Simulation summary

inward diffusion of H at the Mo(110) surface, the most weakly bound atom of an adsorbed layer of 10.7 H atoms/nm² (6 per cell), with the others left on the surface, from its most stable site on the surface to that up to 2.15 Å deep, no tunneling / BEEF-vdW + harmonic transition-state theory on rescaled rev-vdW-DF2 geometries and vibrations (remark: not checked against measurements; rough, as the saddle is mainly a motion of other atoms; the saddle leads to a state with another adatom moved) / log10 of the rate constant in s⁻¹ (200 °C) 0.9 / log10 of the rate constant in s⁻¹ (300 °C) 3.0 / log10 of the rate constant in s⁻¹ (400 °C) 4.5
amorphous CaMgSi2O6, reaction Ca-O + NH3 → Ca-NH2 + H-O of one molecule with one Ca-O bond, at one 2.41 Å bond picked as typical, with the attacked Ca bonded to 7 O, and the leaving O to 1 Si and 3 Ca at angles of 98°, 101° and 161° to the bond / transition-state theory on r2SCAN+rVV10 (remark: not checked against measurements; a learned potential made the glass; other bonds change too; the search is unsure in glasses with a metal; the attacked bond doesn't fully break; no tunnelling or back reaction) / log10 of the rate constant in s⁻¹ (once the molecule is beside the bond, 400 °C) 2.8 / log10 of the rate constant in s⁻¹ (once the molecule is beside the bond, 900 °C) 7.3
a-LaAlO<sub>3</sub>, reaction Al-O + CH3OH → Al-OCH3 + H-O of one molecule with one Al-O bond, at one 1.75 Å bond picked as typical, with the attacked Al bonded to 4 O, and the leaving O to 2 Al and 2 La at angles of 85°, 121° and 126° to the bond / transition-state theory on r2SCAN+rVV10 (remark: not checked against measurements; a learned potential made the glass; other bonds change too; the search is unsure in glasses with a metal; includes the molecule's move from another atom, where it may react more easily; the attacked bond doesn't fully break; a higher saddle may lie on the way; no tunnelling or back reaction) / log10 of the rate constant in s⁻¹ (once the molecule is beside the bond, 400 °C) 8.2 / log10 of the rate constant in s⁻¹ (once the molecule is beside the bond, 900 °C) 10.4
diffusion of C toward the bulk at the Si/Ti-terminated TiSi(210) surface, axes b < c < a, 1.0 C atoms/nm², from its most stable site on the surface to that up to 2.15 Å deep / RPBE + harmonic transition-state theory on rescaled rev-vdW-DF2 geometries and vibrations (remark: not checked against measurements) / log10 of the rate constant in s⁻¹ (200 °C) 7.1 / log10 of the rate constant in s⁻¹ (300 °C) 8.1 / log10 of the rate constant in s⁻¹ (400 °C) 8.8
outward N diffusion at Ti(0001), 1.9 N atoms/nm², from its most stable site 2.15 to 4.3 Å deep to that up to 2.15 Å deep / RPBE + harmonic transition-state theory on rescaled rev-vdW-DF2 geometries and vibrations (remark: the same calculation in rev-vdW-DF2 missed its lab check; magnetic, but relaxed without spin) / log10 of the rate constant in s⁻¹ (200 °C) -10.7 / log10 of the rate constant in s⁻¹ (300 °C) -6.5 / log10 of the rate constant in s⁻¹ (400 °C) -3.6
diffusion of O toward the bulk at the Si/Ti-terminated Ti<sub>5</sub>Si<sub>3</sub>(0001) surface, the most weakly bound atom of an adsorbed layer of 4.2 O atoms/nm² (2 per cell), with the others left on the surface, from its most stable site up to 2.15 Å deep to that 2.15 to 4.3 Å deep / RPBE + harmonic transition-state theory on rescaled rev-vdW-DF2 geometries and vibrations (remark: not checked against measurements) / log10 of the rate constant in s⁻¹ (200 °C) -7.0 / log10 of the rate constant in s⁻¹ (300 °C) -3.5 / log10 of the rate constant in s⁻¹ (400 °C) -1.1
outward B diffusion at Cu(110), 1.8 B atoms/nm², from its most stable site up to 2.15 Å deep to that on the surface / RPBE + harmonic transition-state theory on rescaled rev-vdW-DF2 geometries and vibrations (remark: not checked against measurements; a host atom moved far off its site; the saddle leads to a state with a displaced host atom) / log10 of the rate constant in s⁻¹ (200 °C) 10.3 / log10 of the rate constant in s⁻¹ (300 °C) 10.7 / log10 of the rate constant in s⁻¹ (400 °C) 11.1
outward migration of O at the C54-phase TiSi<sub>2</sub>(131) surface with mixed Si/Ti termination, axes a < b < c, the most weakly bound atom of an adsorbed layer of 5.4 O atoms/nm² (4 per cell), with the others left on the surface, from its most stable site up to 2.15 Å deep to that on the surface / RPBE + harmonic transition-state theory on rescaled rev-vdW-DF2 geometries and vibrations (remark: not checked against measurements; metastable, as a structure with another adatom moved lies lower; a lower route may have been missed; the saddle leads to a state with another adatom moved) / log10 of the rate constant in s⁻¹ (200 °C) 12.4 / log10 of the rate constant in s⁻¹ (300 °C) 12.5 / log10 of the rate constant in s⁻¹ (400 °C) 12.6
a-Al<sub>3</sub>O<sub>3</sub>N, reaction Al-O + NH3 → Al-NH2 + H-O of one molecule with one Al-O bond, at one 1.98 Å bond picked for a low transition state, with the attacked Al bonded to 4 O and 1 N, and the leaving O to 3 Al at angles of 89° and 138° to the bond / transition-state theory on r2SCAN+rVV10 (remark: not checked against measurements; a learned potential made the glass; other bonds change too; the search is unsure in glasses with a metal; includes the molecule's move from another atom, where it may react more easily; rough, as the saddle's unstable mode wasn't resolved; the attacked bond doesn't fully break; a higher saddle may lie on the way; no tunnelling or back reaction) / log10 of the rate constant in s⁻¹ (once the molecule is beside the bond, 400 °C) 8.9 / log10 of the rate constant in s⁻¹ (once the molecule is beside the bond, 900 °C) 10.6
amorphous SiOₓ with x = 1.75 (modelled as Si40O70), reaction Si-O + HCl → Si-Cl + H-O of one molecule with one Si-O bond, at one 1.63 Å bond picked as typical, with the attacked Si bonded to 4 O, and the leaving O to 2 Si at an angle of 137° to the bond / transition-state theory on r2SCAN+rVV10 (remark: not checked against measurements; the glass is a bond-switching model; may be several orders of magnitude too high; rough, as the saddle's unstable mode wasn't resolved; no tunnelling or back reaction) / log10 of the rate constant in s⁻¹ (once the molecule is beside the bond, 25 °C) -17.7 / log10 of the rate per bond in s⁻¹ (in equilibrium with the gas at 1 bar, 25 °C) -20.8
Si<sub>46</sub>N<sub>32</sub>C<sub>26</sub>H<sub>28</sub> model of a-SiCN:H at 21 at% H, reaction Si-C + H2 → Si-H + H-C of one molecule with one Si-C bond, at one 1.96 Å bond picked as typical, with the attacked Si bonded to 3 N and 1 C, and the leaving C to 4 Si at angles of 111°, 122° and 127° to the bond / transition-state theory on r2SCAN+rVV10 (remark: not checked against measurements; the glass is a bond-switching model; other bonds change too; this glass's gap and easiest reactions may be those of defects; may be several orders of magnitude too high; no tunnelling or back reaction) / log10 of the rate constant in s⁻¹ (once the molecule is beside the bond, 25 °C) -28.5 / log10 of the rate per bond in s⁻¹ (in equilibrium with the gas at 1 bar, 25 °C) -36.8
outward N diffusion at Ru(10-11), the most weakly bound atom of an adsorbed layer of 10.6 N atoms/nm² (7 per cell), with the others left on the surface, from its most stable site up to 2.15 Å deep to that on the surface / rev-vdW-DF2 + harmonic transition-state theory (remark: not checked against measurements; the highest saddle may be that of a move along the surface) / log10 of the rate constant in s⁻¹ (200 °C) 0.7 / log10 of the rate constant in s⁻¹ (300 °C) 2.9 / log10 of the rate constant in s⁻¹ (400 °C) 4.4
hydrogen in-diffusion at the stepped Rh(211) surface, the most weakly bound atom of an adsorbed layer of 9.9 H atoms/nm² (7 per cell), with the others left on the surface, from its most stable site up to 2.15 Å deep to that 2.15 to 4.3 Å deep, no tunneling / BEEF-vdW + harmonic transition-state theory on rescaled rev-vdW-DF2 geometries and vibrations (remark: not checked against measurements) / log10 of the rate constant in s⁻¹ (200 °C) 7.5 / log10 of the rate constant in s⁻¹ (300 °C) 8.4 / log10 of the rate constant in s⁻¹ (400 °C) 9.1
a-MgSiO<sub>3</sub>, reaction Mg-O + NH3 → Mg-NH2 + H-O of one molecule with one Mg-O bond, at one 1.97 Å bond picked for a low transition state, with the attacked Mg bonded to 4 O, and the leaving O to 1 Si and 2 Mg at angles of 91° and 141° to the bond / transition-state theory on r2SCAN+rVV10 (remark: not checked against measurements; a learned potential made the glass; other bonds change too; may be several orders of magnitude too high; the search is unsure in glasses with a metal; the attacked bond doesn't fully break; no tunnelling or back reaction) / log10 of the rate constant in s⁻¹ (once the molecule is beside the bond, 25 °C) -11.8 / log10 of the rate per bond in s⁻¹ (in equilibrium with the gas at 1 bar, 25 °C) -11.8
inward diffusion of Si on ferromagnetic Ni (100), 1.8 Si atoms/nm², from its most stable site on the surface to that 2.15 to 4.3 Å deep / r2SCAN+rVV10 + harmonic transition-state theory on rescaled rev-vdW-DF2 geometries and vibrations (remark: not checked against measurements; the saddle leads to a state with a displaced host atom) / log10 of the rate constant in s⁻¹ (200 °C) -28.1 / log10 of the rate constant in s⁻¹ (300 °C) -21.0 / log10 of the rate constant in s⁻¹ (400 °C) -16.0
amorphous sp²-bonded BN, reaction B-N + H2S → B-SH + H-N of one molecule with one B-N bond, at one 1.41 Å bond picked for a low transition state, with the attacked B bonded to 3 N, and the leaving N to 3 B at angles of 112° and 123° to the bond / transition-state theory on r2SCAN+rVV10 (remark: not checked against measurements; the glass is a bond-switching model; other bonds change too; may be several orders of magnitude too high; the highest of 2 saddles; rough, as the saddle's unstable mode wasn't resolved; the attacked bond doesn't fully break; no tunnelling or back reaction) / log10 of the rate constant in s⁻¹ (once the molecule is beside the bond, 25 °C) -3.0 / log10 of the rate per bond in s⁻¹ (in equilibrium with the gas at 1 bar, 25 °C) -3.2
a-Zn<sub>2</sub>SiO<sub>4</sub>, reaction Si-O + CH3OH → Si-OCH3 + H-O of one molecule with one Si-O bond, at one 1.65 Å bond picked as typical, with the attacked Si bonded to 4 O, and the leaving O to 1 Si and 2 Zn at angles of 90° and 161° to the bond / transition-state theory on r2SCAN+rVV10 (remark: not checked against measurements; a learned potential made the glass; other bonds change too; the search is unsure in glasses with a metal; includes the molecule's move from another atom, where it may react more easily; the attacked bond doesn't fully break; no tunnelling or back reaction) / log10 of the rate constant in s⁻¹ (once the molecule is beside the bond, 400 °C) 6.7 / log10 of the rate constant in s⁻¹ (once the molecule is beside the bond, 900 °C) 9.5
penetration of atomic chlorine into the silicon-terminated (011) surface of PtSi, axes b < a < c, 1.3 Cl atoms/nm², from its most stable site on the surface to that 2.37 to 4.73 Å deep / BEEF-vdW + harmonic transition-state theory on rescaled rev-vdW-DF2 geometries and vibrations (remark: not checked against measurements; rough, as the saddle is mainly a motion of other atoms; the saddle leads to a state with a displaced host atom) / log10 of the rate constant in s⁻¹ (200 °C) -60.5 / log10 of the rate constant in s⁻¹ (300 °C) -47.8 / log10 of the rate constant in s⁻¹ (400 °C) -38.9
Si-rich a-SiN:H with 13 at.% H (Si<sub>52</sub>N<sub>56</sub>H<sub>16</sub> model), reaction Si-N + HCl → Si-Cl + H-N of one molecule with one Si-N bond, at one 1.71 Å bond picked as typical, with the attacked Si bonded to 4 N, and the leaving N to 3 Si at angles of 105° and 117° to the bond / transition-state theory on r2SCAN+rVV10 (remark: not checked against measurements; the glass is a bond-switching model; may be several orders of magnitude too high; the attacked bond doesn't fully break; no tunnelling or back reaction) / log10 of the rate constant in s⁻¹ (once the molecule is beside the bond, 25 °C) -26.2 / log10 of the rate per bond in s⁻¹ (in equilibrium with the gas at 1 bar, 25 °C) -32.9
N penetration into Nb(110), 1.6 N atoms/nm², from its most stable site up to 2.15 Å deep to that 2.15 to 4.3 Å deep / RPBE + harmonic transition-state theory on rescaled rev-vdW-DF2 geometries and vibrations (remark: the same calculation in rev-vdW-DF2 missed its lab check) / log10 of the rate constant in s⁻¹ (200 °C) -2.2 / log10 of the rate constant in s⁻¹ (300 °C) 0.5 / log10 of the rate constant in s⁻¹ (400 °C) 2.3
outward diffusion of P at the Pt(111) surface, 2.1 P atoms/nm², from its most stable site up to 2.15 Å deep to that on the surface / rev-vdW-DF2 + harmonic transition-state theory (remark: not checked against measurements; the highest saddle may be that of a move along the surface) / log10 of the rate constant in s⁻¹ (200 °C) 8.5 / log10 of the rate constant in s⁻¹ (300 °C) 9.3 / log10 of the rate constant in s⁻¹ (400 °C) 9.8
a-Ga<sub>2</sub>O<sub>3</sub>, reaction Ga-O + NH3 → Ga-NH2 + H-O of one molecule with one Ga-O bond, at one 2.01 Å bond picked as typical, with the attacked Ga bonded to 6 O, and the leaving O to 3 Ga at angles of 112° and 136° to the bond / transition-state theory on r2SCAN+rVV10 (remark: not checked against measurements; a learned potential made the glass; other bonds change too; may be several orders of magnitude too high; the search is unsure in glasses with a metal; rough, as the saddle's unstable mode wasn't resolved; a higher saddle may lie on the way; no tunnelling or back reaction) / log10 of the rate constant in s⁻¹ (once the molecule is beside the bond, 25 °C) -1.9
a-HfSiO<sub>4</sub>, reaction Hf-O + HBr → Hf-Br + H-O of one molecule with one Hf-O bond, at one 1.99 Å bond picked for a low transition state, with the attacked Hf bonded to 5 O, and the leaving O to 1 Si and 1 Hf at an angle of 109° to the bond / transition-state theory on r2SCAN+rVV10 (remark: not checked against measurements; a learned potential made the glass; may be several orders of magnitude too high; the search is unsure in glasses with a metal; the attacked bond doesn't fully break; no tunnelling or back reaction) / log10 of the rate constant in s⁻¹ (once the molecule is beside the bond, 25 °C) 8.2 / log10 of the rate per bond in s⁻¹ (in equilibrium with the gas at 1 bar, 25 °C) 8.1
penetration of atomic oxygen into the silicon-terminated (110) surface of Mo<sub>3</sub>Si, the most weakly bound atom of an adsorbed layer of 10.3 O atoms/nm² (7 per cell), with the others left on the surface, from its most stable site on the surface to that up to 2.15 Å deep / RPBE + harmonic transition-state theory on rescaled rev-vdW-DF2 geometries and vibrations (remark: not checked against measurements) / log10 of the rate constant in s⁻¹ (200 °C) -9.5 / log10 of the rate constant in s⁻¹ (300 °C) -5.6 / log10 of the rate constant in s⁻¹ (400 °C) -2.8
amorphous Hf2Si2O5N2, reaction Si-O + HBr → Si-Br + H-O of one molecule with one Si-O bond, at one 1.67 Å bond picked as typical, with the attacked Si bonded to 2 O and 2 N, and the leaving O to 2 Si at an angle of 129° to the bond / transition-state theory on r2SCAN+rVV10 (remark: not checked against measurements; a learned potential made the glass; other bonds change too; may be several orders of magnitude too high; the search is unsure in glasses with a metal; the highest of 2 saddles; includes the molecule's move from another atom, where it may react more easily; no tunnelling or back reaction) / log10 of the rate constant in s⁻¹ (once the molecule is beside the bond, 25 °C) 11.2
a-ZrO<sub>2</sub>, reaction Zr-O + H2S → Zr-SH + H-O of one molecule with one Zr-O bond, at one 2.04 Å bond picked as typical, with the attacked Zr bonded to 6 O, and the leaving O to 3 Zr at angles of 106° and 142° to the bond / transition-state theory on r2SCAN+rVV10 (remark: not checked against measurements; a learned potential made the glass; other bonds change too; the search is unsure in glasses with a metal; the attacked bond doesn't fully break; no tunnelling or back reaction) / log10 of the rate constant in s⁻¹ (once the molecule is beside the bond, 400 °C) 8.5 / log10 of the rate per bond in s⁻¹ (in equilibrium with the gas at 1 bar, 400 °C) -17.8 / log10 of the rate constant in s⁻¹ (once the molecule is beside the bond, 900 °C) 10.5 / log10 of the rate per bond in s⁻¹ (in equilibrium with the gas at 1 bar, 900 °C) -8.4
P-doped silica glass (PSG, atomic P/Si = 1/8, Si<sub>32</sub>P<sub>4</sub>O<sub>74</sub> supercell), reaction P=O + H2 → P(H)-OH of one molecule with one P=O bond, at one 1.45 Å bond picked as typical, with the attacked P bonded to O at 1.45, O at 1.55, O at 1.58 and O at 1.58 Å, and the double bond's O to 1 P / transition-state theory on r2SCAN+rVV10 (remark: not checked against measurements; the glass is a bond-switching model; may be several orders of magnitude too high; no tunnelling or back reaction) / log10 of the rate constant in s⁻¹ (once the molecule is beside the bond, 25 °C) -28.3 / log10 of the rate per bond in s⁻¹ (in equilibrium with the gas at 1 bar, 25 °C) -31.2
organosilicate glass (SiCOH) with one methyl group to each Si (modelled as Si22C22O33H66), reaction Si-CH3 + HBr → Si-Br + CH4 of one molecule with one Si-CH3 bond, at one 1.85 Å bond picked for a low product, with the attacked Si bonded to 2 O and 2 C, and the leaving C to 3 H and 1 Si at angles of 111°, 111° and 112° to the bond / transition-state theory on r2SCAN+rVV10 (remark: not checked against measurements; the glass is a bond-switching model; may be several orders of magnitude too high; no tunnelling or back reaction) / log10 of the rate constant in s⁻¹ (once the molecule is beside the bond, 25 °C) -12.0 / log10 of the rate per bond in s⁻¹ (in equilibrium with the gas at 1 bar, 25 °C) -13.8
N migration toward the Al/Ru-terminated (110) face of RuAl from just beneath it, 1.3 N atoms/nm², from its most stable site up to 2.15 Å deep to that on the surface / r2SCAN+rVV10 + harmonic transition-state theory on rescaled rev-vdW-DF2 geometries and vibrations (remark: not checked against measurements; the slab may have a lower magnetic state) / log10 of the rate constant in s⁻¹ (200 °C) 9.4 / log10 of the rate constant in s⁻¹ (300 °C) 10.0 / log10 of the rate constant in s⁻¹ (400 °C) 10.4
diffusion of O toward the bulk at the Co/Si-terminated CoSi(100) surface, the most weakly bound atom of an adsorbed layer of 10.3 O atoms/nm² (8 per cell), with the others left on the surface, from its most stable site on the surface to that up to 2.15 Å deep / BEEF-vdW + harmonic transition-state theory on rescaled rev-vdW-DF2 geometries and vibrations (remark: not checked against measurements; metastable, as a structure with a displaced host atom lies lower; the highest saddle may be that of a move along the surface; the saddle leads to a state with another adatom moved) / log10 of the rate constant in s⁻¹ (200 °C) -2.9 / log10 of the rate constant in s⁻¹ (300 °C) -0.1 / log10 of the rate constant in s⁻¹ (400 °C) 1.9
outward diffusion of Cl at the Ni/Si-terminated NiSi(111) surface, axes b < a < c, 1.3 Cl atoms/nm², from its most stable site 2.15 to 4.3 Å deep to that on the surface / BEEF-vdW + harmonic transition-state theory on rescaled rev-vdW-DF2 geometries and vibrations (remark: not checked against measurements; a whole plane shifted sideways, so it may depend on the slab's size; metastable, as a structure with a displaced host atom lies over 1 eV lower; rough, as the saddle is mainly a motion of other atoms; the saddle leads to a state with a displaced host atom; almost no barrier, so only a formal rate) / log10 of the rate constant in s⁻¹ (200 °C) 12.5 / log10 of the rate constant in s⁻¹ (300 °C) 12.5 / log10 of the rate constant in s⁻¹ (400 °C) 12.6
outward N diffusion at NiSi<sub>2</sub>(111) (Si-terminated), the most weakly bound atom of an adsorbed layer of 5.9 N atoms/nm² (3 per cell), with the others left on the surface, from its most stable site up to 2.58 Å deep to that on the surface / rev-vdW-DF2 + harmonic transition-state theory (remark: not checked against measurements; the layer reconstructs the surface, and other reconstructions may be lower; a whole plane shifted sideways, so it may depend on the slab's size; the saddle leads to a state with a displaced host atom) / log10 of the rate constant in s⁻¹ (200 °C) -1.8 / log10 of the rate constant in s⁻¹ (300 °C) 0.8 / log10 of the rate constant in s⁻¹ (400 °C) 2.6